Computed values

Within PBEsol ΔSCF on r2SCAN+rVV10 geometries, a surface Co atom (bonded to 9 Co, and to Cl of the adsorbate; 0.1 Å above the adsorbate-free surface's top heavy atom; one of 3 alike) beside adsorbed atomic Cl on bare Co(0001) slab (at a coverage of 1.19/nm²) (remark: its calibration, in a metal, may not carry over; about the mean of a spin-split line) is found to have a BE(Co 2p3/2) relative to the Fermi edge with single-line experimental calibration of 778.14 eV.